Calculations on Ir(C2H4)2(acac) adsorbed on Ir(111) precovered with 2.5 acac per nm² (1.61 nm² cell, acac: acetylacetonate) with rev-vdW-DF2 yield a longest Ir-C bond length within the adsorbate of 2.12 Å, a longest C-C bond length within the adsorbate of 1.51 Å, a Ir-O bond length within the adsorbate of 2.05 Å and a longest C-O bond length within the adsorbate of 1.29 Å.